Computed values

formula & case & method & remark & result \\
\hline
bare molybdenum (110) substrate & band of the antisymmetric Si-C stretch of CH3 bonded to Mo and Si (one mode per cell) at the reacting site before the step F* + SiMe3* → SiMe3F (earlier: SiMe3F dissociates at its bond to F), slab model with a cell area of 1.1 nm² & r2SCAN+rVV10 & - & mean length of the stretching bonds 1.919 Å; Cartesian force constant between the bond's two atoms (along the bond) 10.0 eV/Å² \\
clean Ge(100)-p(2×2) with buckled dimers & band of the antisymmetric C-H stretch of CH2 bonded to C and N (the lower in wavenumber of 2 such; one mode per cell) at the reacting site after the step Hf(NEtMe)4 → Hf(NEtMe)3* + NEtMe*, slab model with a cell area of 1.3 nm² & r2SCAN+rVV10 & the product may have lower forms & mean length of the stretching bonds 1.102 Å; Cartesian force constant between the bond's two atoms (along the bond) 27.1 eV/Å² \\
NH2/NH-terminated β-Si3N4(0001) (6.0 NH2 nm⁻², 6.0 NH nm⁻²) & band of the symmetric N-H stretch of hydrogen-bonded NH2 bonded to Ru and Si (one mode per cell) at the reacting site after the step Ru(dmbd)(CO)3 → Ru(dmbd)(CO)2* + CO (dmbd = 2,3-dimethylbutadiene), slab model with a cell area of 1.5 nm² & rev-vdW-DF2 & the product may have lower forms & mean length of the stretching bonds 1.033 Å \\
Ir(111), with a quarter layer of O in fcc hollows (2×2) & band of the symmetric C-H stretch of CH2 bonded to C and Ir (one mode per cell) at the reacting site after the step Pt(MeCp)Me3 → C9H15Pt* + H* (Pt(MeCp)Me3 dissociates at a C-H bond of the ring's methyl), slab model with a cell area of 1.0 nm² & r2SCAN+rVV10 & the product may have lower forms & mean length of the stretching bonds 1.092 Å; Cartesian force constant between the bond's two atoms (along the bond) 30.3 eV/Å² \\
H-terminated Si0.5Ge0.5(100)-(2×1) (one H per dimer atom) & band of the symmetric Hf-N stretch of N bonded to two C and Hf (mixed with the rock of CH3 bonded to N; symmetric N-C stretch of CH3 bonded to N; one mode per cell) at the reacting site after the step Si-H* + Hf(NMe2)4 → Si-Hf(NMe2)3* + HNMe2, slab model with a cell area of 1.2 nm² & PBEsol & one random arrangement of the alloy; the product may have lower forms & mean length of the stretching bonds 2.008 Å \\
α-cristobalite SiO2(101) surface with 4.9 single silanol groups per nm² & band of the O-H stretch of OH bonded to Si and Y (one mode per cell) at the reacting site before the step Y-O-H* + HfCl4 → Y-O-HfCl3* + HCl (earlier: YCp3 binds at O-H and loses Cp as CpH, then H2O replaces the grafted group's Cp with OH, releasing CpH (twice)), slab model with a cell area of 1.6 nm² & r2SCAN+rVV10 & one OH had gained or lost an atom beforehand, which the equation doesn't show & mean length of the stretching bonds 0.961 Å \\
(10-10) face of AlN whose topmost Al atoms each carry one NH2 and whose topmost N atoms each carry one H & band of the symmetric Hf-N stretch of NH2 bonded to Hf (one mode per cell) at the reacting site before the step N-H* + N-Hf(NH2)3* → (N)2Hf(NH2)2* + NH3 (earlier: HfCl4 binds at N-H and loses Cl as HCl, then NH3 replaces the grafted group's Cl with NH2, releasing HCl (three times)), slab model with a cell area of 0.9 nm² & PBEsol & another conformer than in r2SCAN+rVV10 & mean length of the stretching bonds 2.061 Å \\
bare aluminum (111) substrate & band of the symmetric Ru-Al stretch of Al bonded to eight Al and Ru (mixed with the motion of the slab's own bonds; one mode per cell) at the reacting site after the step RuCp2 → Ru(C5H5)* + C5H5*, slab model with a cell area of 1.1 nm² & PBEsol & the product may have lower forms & mean length of the stretching bonds 2.379 Å \\
bare tungsten (110) substrate & band of the C-C stretch of CH bonded to two C and Ru (mixed with the bend of CH bonded to two C and Ru; the higher in wavenumber of 2 such; 2 modes per cell) at the reacting site after the step RuCp2 → Ru(C5H5)* + C5H5*, slab model with a cell area of 1.1 nm² & PBEsol & the product may have lower forms & mean length of the stretching bonds 1.427 Å \\
otherwise H-terminated Si(110) & band of the Ge-H stretch of GeH3 bonded to Ge (one mode per cell) at the reacting site after the step Ge2H6(g) → GeH3* + GeH3* (at two bonded surface atoms (bare Si and bare Ge)), slab model with a cell area of 1.3 nm² & r2SCAN+rVV10 & the product may have lower forms & mean length of the stretching bonds 1.524 Å; Cartesian force constant between the bond's two atoms (along the bond) 16.1 eV/Å² \\
bare amorphous InGaZnO4 & band of the antisymmetric C-H stretch of CH3 bonded to two Zn (the lower in wavenumber of 2 such; one mode per cell) at the reacting site after the step AlMe2* → AlMe* + Me* (earlier: AlMe3 monomer dissociates at its bond to Me), 1.2 nm² cell & r2SCAN+rVV10 & one small patch, and a learned potential made the glass; the product may have lower forms & mean length of the stretching bonds 1.100 Å; Cartesian force constant between the bond's two atoms (along the bond) 29.1 eV/Å² \\
α-Al2O3(0001) (hydroxylated, bridging OH: 15.3 nm⁻²) & band of the symmetric Hf-O stretch of OH bonded to Hf (mixed with the bend of OH bonded to Hf; antisymmetric Al-O stretch of OH bonded to two Al; one mode per cell) at the reacting site after the step O-H* + O-Hf(OH)3* → (O)2Hf(OH)2* + H2O (earlier: HfCl4 binds at O-H and loses Cl as HCl, then H2O replaces the grafted group's Cl with OH, releasing HCl (three times)), slab model with a cell area of 1.4 nm² & PBEsol & the product may have lower forms & mean length of the stretching bonds 1.994 Å \\
a-HfO2 with 6.7 surface OH sites per nm² & band of the Hf-O stretch of OH bonded to two Hf (mixed with the Hf-Cl stretch of Cl bonded to Hf; the lower in wavenumber of 2 such; one mode per cell) at the reacting site after the step O-HfCl3* + H2O → O-HfCl2(OH)* + HCl (earlier: HfCl4 binds at O-H and loses Cl as HCl), slab model with a cell area of 1.2 nm² & rev-vdW-DF2 & one small patch, and a learned potential made the glass; the product may have lower forms & mean length of the stretching bonds 2.268 Å \\
hydroxylated hexagonal La2O3(0001) surface with 10.0 OH/nm² & band of the O-H stretch of OH bonded to three La (3 modes per cell) at the reacting site before the step O-H* + HfCl4 → O-HfCl3* + HCl, slab model with a cell area of 1.2 nm² & PBEsol & one of several forms of this termination & mean length of the stretching bonds 0.971 Å \\
bare (110) facet of InP & band of the symmetric Si-C stretch of CH3 bonded to Si (one mode per cell) at the reacting site after the step SiMe3(NMe2) → SiMe3* + NMe2*, slab model with a cell area of 1.5 nm² & PBEsol & the product may have lower forms & mean length of the stretching bonds 1.873 Å \\
hydroxylated monoclinic ZrO2(-111), with 4.5 bridging OH per nm² & band of the O-H stretch of OH bonded to Hf and two Zr (one mode per cell) at the reacting site before the step O-H* + O-HfCl3* → (O)2HfCl2* + HCl (earlier: HfCl4 binds at O-H and loses Cl as HCl), 1.3 nm² cell & rev-vdW-DF2 & - & mean length of the stretching bonds 0.978 Å \\